| compound | space group | system | functional | remark | result |
|---|---|---|---|---|---|
| HgCdSeTe | #31 | on the lattice of HgZnSeTe | r²SCAN | - | mean nearest-neighbour (NN) spacing 2.625 Å; average nearest-neighbor distance at the 4-coordinate Cd site 2.661 Å |
| tantalum (Ta) | #229 | +1% biaxial strain in the (111) plane, other dimensions held | r²SCAN | - | mean nearest-neighbour (NN) spacing 2.862 Å; shortest Ta–X distance (X in the first shell) 2.862 Å; maximum first-shell bond length around tantalum 2.887 Å |
| Mn2CrGeS6 | R3 | +4.5% uniaxial strain along [0001], other dimensions held | GGA-PBEsol | - | mean nearest-neighbour (NN) spacing 2.308 Å; shortest Ge–X distance (X in the first shell) 2.437 Å; maximum first-shell bond length around germanium 2.507 Å |
| C₆H₆N₂OSe₂ | #4 | on the lattice of C6H6N2OS2 | r2SCAN+D3(BJ) | - | mean nearest-neighbour (NN) spacing 1.254 Å; average nearest-neighbor distance at the 2-coordinate Se site 1.771 Å |
| In₃Al₄P₄Bi₃ | #160 | on the lattice of In3Al4P4Sb3 | r²SCAN | - | mean nearest-neighbour (NN) spacing 2.520 Å; average nearest-neighbor distance at the 4-coordinate Bi site 2.759 Å |
| BaAs₃ | #12 | +2% uniaxial strain along [001], other dimensions held | r²SCAN | - | mean nearest-neighbour (NN) spacing 2.666 Å; shortest Ba–X distance (X in the first shell) 3.293 Å; maximum first-shell bond length around barium 3.812 Å |
| Ta₂Nb₂Ni₅ | #71 | on the lattice of Ta2Nb2Ir5 | r²SCAN | - | mean nearest-neighbour (NN) spacing 2.662 Å; average nearest-neighbor distance at the 12-coordinate Ni site 2.790 Å |
| ordered Sc₀.₂₅Al₀.₇₅N | #160 | -2.25% biaxial strain in the (11-20) plane, other dimensions held | HSE | - | mean nearest-neighbour (NN) spacing 1.878 Å; shortest Sc–X distance (X in the first shell) 1.981 Å; maximum first-shell bond length around scandium 2.096 Å |
| MnFe₄Pt₃ | #25 | on the lattice of MnFe4Ni3 | GGA-PBEsol | doubtful | mean nearest-neighbour (NN) spacing 2.363 Å; average nearest-neighbor distance at the 12-coordinate Pt site 2.493 Å |
| Sc₂Rh₄ZnAl | #166 | on the lattice of Sc2Rh4ZnSn | r²SCAN | - | mean nearest-neighbour (NN) spacing 2.696 Å; average nearest-neighbor distance at the 8-coordinate Al site 2.699 Å |
| Pb₃Cl₂Br₄ | #164 | on the lattice of Sn3Cl2Br4 | r2SCAN+rVV10 | - | mean nearest-neighbour (NN) spacing 2.965 Å; average nearest-neighbor distance at the 6-coordinate Pb site 2.980 Å |
| Cd3Y2O6 | R3m | on the lattice of Mg3Y2O6 | r²SCAN | - | mean nearest-neighbour (NN) spacing 2.088 Å; average nearest-neighbor distance at the 4-coordinate Cd site 2.099 Å |
| NiGe4 | P3121 | +2% biaxial strain in the (0001) plane, other dimensions held | r²SCAN | - | mean nearest-neighbour (NN) spacing 2.504 Å; shortest Ge–X distance (X in the first shell) 2.479 Å; maximum first-shell bond length around germanium 3.048 Å |
| Hg₃SSe₂ | #156 | +2% uniaxial strain along [0001], other dimensions held | r²SCAN | - | mean nearest-neighbour (NN) spacing 2.650 Å; shortest Se–X distance (X in the first shell) 2.682 Å; maximum first-shell bond length around selenium 2.720 Å |
| Pb₃STeSe | #12 | +2.4% biaxial strain in the (100) plane, other dimensions held | HSE | - | mean nearest-neighbour (NN) spacing 3.038 Å; shortest Pb–X distance (X in the first shell) 2.889 Å; maximum first-shell bond length around lead 3.371 Å |
| MnCo₂ | #227 | on the lattice of TiCo2 | r²SCAN | - | mean nearest-neighbour (NN) spacing 2.460 Å; average nearest-neighbor distance at the 16-coordinate Mn site 2.758 Å |
| MgZnHg₄S₂Se₄ | #8 | on the lattice of ZnCdHg4S2Se4 | HSE | - | mean nearest-neighbour (NN) spacing 2.514 Å; average nearest-neighbor distance at the 4-coordinate Mg site 2.531 Å |
| Nb2TaV2Al | C2/m | +3% shear strain between [001] and [010] | r²SCAN | - | mean nearest-neighbour (NN) spacing 2.647 Å; shortest Ta–X distance (X in the first shell) 2.517 Å; maximum first-shell bond length around tantalum 3.079 Å |
| V₂MoCrN₄ | #187 | on the lattice of Ta2MoCrN4 | r²SCAN | - | mean nearest-neighbour (NN) spacing 2.150 Å; average nearest-neighbor distance at the 6-coordinate V site 2.178 Å |
| InAlS3 | R3c | +2% biaxial strain in the (0001) plane, other dimensions held | GGA-PBEsol | - | mean nearest-neighbour (NN) spacing 2.457 Å; shortest Al–X distance (X in the first shell) 2.430 Å; maximum first-shell bond length around aluminum 2.516 Å |
| La4Pd3Li | Pmm2 | on the lattice of La4Au3Li | r²SCAN | - | mean nearest-neighbour (NN) spacing 3.036 Å; average nearest-neighbor distance at the 9-coordinate Pd site 3.161 Å |
| chromium(II) sulfide (CrS) | #194 | +2.4% biaxial strain in the (0001) plane, other dimensions held | GGA-PBEsol | - | mean nearest-neighbour (NN) spacing 2.408 Å; shortest Cr–X distance (X in the first shell) 2.408 Å; maximum first-shell bond length around chromium 2.408 Å |
| Ru2Ni3Al3Si2 | Amm2 | +3% biaxial strain in the (001) plane, other dimensions held | r²SCAN | - | mean nearest-neighbour (NN) spacing 2.472 Å; shortest Al–X distance (X in the first shell) 2.519 Å; maximum first-shell bond length around aluminum 3.010 Å |
| 87R-silicon carbide | - | +2.4% biaxial strain in the (11-20) plane, other dimensions held | HSE | - | mean nearest-neighbour (NN) spacing 1.903 Å; shortest C–X distance (X in the first shell) 1.902 Å; maximum first-shell bond length around carbon 1.932 Å |
| LiMgLa₂Ru₂Si₄ | #21 | +3% biaxial strain in the (001) plane, other dimensions held | r²SCAN | - | mean nearest-neighbour (NN) spacing 2.636 Å; shortest Mg–X distance (X in the first shell) 2.573 Å; maximum first-shell bond length around magnesium 2.573 Å |
| VCoSi | #62 | +5.4% shear strain between [100] and [010] | r²SCAN | - | mean nearest-neighbour (NN) spacing 2.282 Å; shortest V–X distance (X in the first shell) 2.430 Å; maximum first-shell bond length around vanadium 3.125 Å |
| Co5Ni | Cmmm | +1.6% uniaxial strain along [100], other dimensions held | r²SCAN | - | mean nearest-neighbour (NN) spacing 2.475 Å; shortest Co–X distance (X in the first shell) 2.474 Å; maximum first-shell bond length around cobalt 2.504 Å |
| η-AuSn₄ | #68 | +4.5% shear strain between [100] and [010] | r²SCAN | - | mean nearest-neighbour (NN) spacing 2.880 Å; shortest Au–X distance (X in the first shell) 2.876 Å; maximum first-shell bond length around gold 2.921 Å |
| HfZrTaSe6 | P3m1 | +1% biaxial strain in the (0001) plane, other dimensions held | r2SCAN+D3(BJ) | - | mean nearest-neighbour (NN) spacing 2.656 Å; shortest Zr–X distance (X in the first shell) 2.674 Å; maximum first-shell bond length around zirconium 2.676 Å |
| Na2TlNbO4 | I-42m | +2% biaxial strain in the (110) plane, other dimensions held | HSE | - | mean nearest-neighbour (NN) spacing 2.104 Å; shortest Tl–X distance (X in the first shell) 2.852 Å; maximum first-shell bond length around thallium 3.360 Å |
| L10 MnRh | - | on the lattice of VRh | GGA-PBEsol | - | mean nearest-neighbour (NN) spacing 2.630 Å; average nearest-neighbor distance at the 12-coordinate Mn site 2.654 Å |
| ordered InP₀.₅As₀.₅ | #6 | +1.5% biaxial strain in the (100) plane, other dimensions held | r²SCAN | - | mean nearest-neighbour (NN) spacing 2.602 Å; shortest P–X distance (X in the first shell) 2.572 Å; maximum first-shell bond length around phosphorus 2.604 Å |